Computed values

| formula | space group | expt. | theory | calculated least direct gap [eV] | calculated band gap with spin-orbit coupling [eV] |
|---|---|---|---|---|---|
| baria (BaO) | P4/nmm, no. 129 | BaO (NaCl type, Fm-3m): smallest direct gap = 3.98 eV (single crystal, 2 K, direct gap at X point); BaO (cubic, Fm-3m): band gap = 3.8 eV (300 K) | hybrid DFT (HSE06) | 4.90 | 4.82 |